First-principles data

formula & space group & system & method & remark & result \\
\hline
PtSSe & - & sheet, +2.4% biaxial strain in its plane & GFN1-xTB (tight binding) & - & calculated direct gap E$_{g}$,dir 1.196 eV \\
GaAlAsBi & Pmm2 & - & rSCAN & - & cell volume per atom 27.3 A^3/atom \\
Ru$_{2}$B$_{3}$ (ruthenium boride) & P6$_{3}$/mmc & - & PET-OMat-S (machine-learned potential) & - & formation energy from the elements -0.30 eV atom⁻¹ \\
In$_{2}$CuGeO$_{6}$ & P-6m2 & +3% biaxial strain parallel to (11-20) & DFT-r2SCAN & - & magnetization M 0.12 μB per atom \\
K2TaNbO6 & P4/mmm & +3.6% shear strain between [001] and [100] & DFT (LDA) & - & strain energy per atom 4.905 meV atom⁻¹; shear stress component 3.555 GPa \\
SnPbBr$_{2}$I$_{2}$ & R3m & - & HSEsol & - & calculated direct gap E$_{g}$,dir 2.732 eV \\
Cd$_{2}$MnZnTe$_{4}$ (cadmium manganese zinc telluride) & Cm & - & DFT-PBE & - & electron effective mass 1.19 m_0 \\
cesium bromide (CsBr) & Pm-3m & lattice fixed to that of TlBr & optB86b-vdW & - & directional harmonic mean hole mass ⟨1/m$_{h}$*⟩⁻¹ 0.766 m_0 \\
Sn3S4Se2 & - & sheet, +1% biaxial strain in its plane & DFT-PBEsol & doubtful & electron affinity 5.17 eV \\
Mo-Ru compound MoRu$_{3}$ & P6$_{3}$/mmc & +3% biaxial strain parallel to (0001) & DFT-r2SCAN & - & lattice strain Δd/d$_{0}$ of the (0001) planes -2.035 % \\
cubic rubidium lead tribromide & Pm-3m & - & PBE+D3(BJ) & - & formation energy from the elements -1.44 eV atom⁻¹ \\
Ta3Al5 & Pmmm & +1% biaxial strain in the (001) plane & PET-OMat-S (machine-learned potential) & - & strain energy per atom 1.853 meV atom⁻¹; average in-plane stress (tensile positive) 1.777 GPa \\